Calculated properties

At the RPBE//rev-vdW-DF2 level, the reaction MoCp(CO)2(NO)* → Mo(CO)2(NO)* + (Cp)* on Mo(110) precovered with 6.8 O per nm² (1.75 nm² cell) (remark: DFT didn't follow the whole path; the saddle is mainly another motion than the bond's breaking) shows a transition-state energy referenced to the vapour-phase reactant of 1.10 eV.
At the rev-vdW-DF2 level, the dissociation of adsorbed (CH3)2NNH2 into adsorbed CH3N(CH2)NH2 and H on the Ru(0001) surface precovered with 1.9 MeCp ligands per nm² (1.59 nm² cell) (remark: this method missed its lab check on clean surfaces' barriers; any barrier to entering the layer is left out) shows a transition-state energy referenced to the vapour-phase reactant of -0.70 eV.